DFT results

* hydroxylated (101) surface of α-cristobalite SiO2, 4.9 OH nm⁻², all single silanols, reaction O-WF5* + GeH4 → O-WHF4* + GeH3F (ligand swap with a co-reactant; following O-H* + WF6 → O-WF5* + HF; the grafted W is bonded to one O of the surface), surface supercell of 1.63 nm²: transition-state theory on ωB97M-V//r²SCAN+rVV10 (remark: not checked against measurements; the products lie above the transition state) log10(rate/s⁻¹) per free site from the gas at 1 Torr, 100 °C -13.9, log10(rate/s⁻¹) per free site from the gas at 1 Torr, 200 °C -10.6, log10(rate/s⁻¹) per free site from the gas at 1 Torr, 300 °C -8.5, log10(rate/s⁻¹) per free site from the gas at 1 Torr, 400 °C -6.9, log10 of the rate constant in s⁻¹ from the adsorbed state at 100 °C -7.8, log10 of the rate constant in s⁻¹ from the adsorbed state at 200 °C -3.9
* Si(001)-(2×1) with SB steps having rebonded edges and H passivation away from the reaction site, reaction GeH4(g) → GeH3* + H* (dissociative adsorption; GeH3 goes to the Ge atom and H to the Si atom) at two neighbouring rebonded atoms at a step's foot (bare Si and bare Ge), surface supercell of 4.73 nm²: transition-state theory on HSE06-D3(BJ)//r²SCAN+rVV10 (remark: r2SCAN+rVV10 missed its lab check on barriers) log10(rate/s⁻¹) per free site from the gas at 1 Torr, 600 °C 4.5, log10(rate/s⁻¹) per free site from the gas at 1 Torr, 800 °C 4.3, log10(rate/s⁻¹) per free site from the gas at 1 Torr, 1000 °C 4.1, log10 of the rate constant in s⁻¹ from the adsorbed state at 400 °C 11.1, log10 of the rate constant in s⁻¹ from the adsorbed state at 600 °C 11.3, log10 of the rate constant in s⁻¹ from the adsorbed state at 800 °C 11.4
* otherwise hydrogen-terminated Ge(110) surface, reaction PH3(g) → PH2* + H* (dissociative adsorption) at two bonded surface atoms (bare Ge and bare Ge), surface supercell of 1.36 nm²: transition-state theory on r²SCAN+rVV10 (remark: this method missed its lab check on barriers) log10(rate/s⁻¹) per free site from the gas at 1 Torr, 300 °C 2.5, log10(rate/s⁻¹) per free site from the gas at 1 Torr, 400 °C 2.4, log10(rate/s⁻¹) per free site from the gas at 1 Torr, 500 °C 2.4, log10 of the rate constant in s⁻¹ from the adsorbed state at 300 °C 5.8, log10 of the rate constant in s⁻¹ from the adsorbed state at 400 °C 6.8, log10 of the rate constant in s⁻¹ from the adsorbed state at 500 °C 7.5
* Si(100)-(2×1), with one H on each dimer atom, etch step (*O)(*Si)(*SiH)SiH + HCl(g) → (*Si)(*SiH)SiHCl + *OH (HCl breaking the Si-O back bond; O inserted in one of its back bonds), 1.18 nm² cell: transition-state theory on RPBE//r²SCAN+rVV10 (remark: r2SCAN+rVV10 missed its lab check on barriers) log10(r/s⁻¹) for barrier crossing per vacant site from the gas at 1 Torr and 25 °C -16.8, log10(r/s⁻¹) for barrier crossing per vacant site from the gas at 1 Torr and 250 °C -8.5, log10(r/s⁻¹) for barrier crossing per vacant site from the gas at 1 Torr and 600 °C -4.0
* H-terminated 4H-SiC(0001) with bilayer steps, reaction H(g) + H* → H2(g) (abstraction by a radical) at a surface C atom at a step's edge, surface supercell of 2.62 nm²: transition-state theory on ωB97M-V//r²SCAN+rVV10 (remark: r2SCAN+rVV10 missed its lab check on barriers) log10(rate/s⁻¹) per free site from the gas at 1 Torr, 1100 °C 4.1, log10(rate/s⁻¹) per free site from the gas at 1 Torr, 1350 °C 4.3, log10(rate/s⁻¹) per free site from the gas at 1 Torr, 1600 °C 4.5
* otherwise H-covered diamond(111), reaction C2H4(g) → C2H4* (addition to dangling bonds; one C atom bonds to the bare site) at a bare C atom, a neighbouring C bears H, 0.88 nm² cell: transition-state theory on ωB97M-V//r²SCAN+rVV10 with a CCSD(T) cluster correction (remark: r2SCAN+rVV10 missed its lab check on barriers; a barrierless path may exist) log10(rate/s⁻¹) per free site from the gas at 1 Torr, 700 °C 1.2, log10(rate/s⁻¹) per free site from the gas at 1 Torr, 900 °C 1.5, log10(rate/s⁻¹) per free site from the gas at 1 Torr, 1100 °C 1.7
* β-phase Si3N4(0001) with surface group densities of 6.0 nm⁻² (NH2) and 6.0 nm⁻² (NH), reaction N-H* + AlMe2Cl → N-AlMeCl* + CH4 (first ligand exchange), surface supercell of 1.50 nm²: transition-state theory on HSE06-D3(BJ)//r²SCAN+rVV10 (remark: r2SCAN+rVV10 missed its lab check on barriers) log10(rate/s⁻¹) per free site from the gas at 1 Torr, 400 °C 2.9, log10 of the rate constant in s⁻¹ from the adsorbed state at 100 °C -5.1, log10 of the rate constant in s⁻¹ from the adsorbed state at 200 °C -1.3, log10 of the rate constant in s⁻¹ from the adsorbed state at 300 °C 1.2, log10 of the rate constant in s⁻¹ from the adsorbed state at 400 °C 3.0
* fluorinated (-111) surface of monoclinic HfO2 with 18.3 F atoms per nm², ligand transfer F* + BCl3 → Cl* + BFCl2, which hands Cl to a top Hf atom (originally bonded to 5 F and 3 O; already with 2 Cl in place of as many F; already 2.8 Å from its original site), cell area 1.31 nm²: transition-state theory on RPBE//r²SCAN+rVV10 (remark: r2SCAN+rVV10 missed its lab check on barriers; a higher saddle may lie on the way; other bonds change too; the products lie above the transition state; the saddle covers only a later part of the step; the starting surface has a lower form; the surface is metastable, as it has a lower form) log10(rate/s⁻¹) per free site, from the gas at 1 Torr and 150 °C -11.4, log10(rate/s⁻¹) per free site, from the gas at 1 Torr and 250 °C -9.1, log10(rate/s⁻¹) per free site, from the gas at 1 Torr and 350 °C -7.4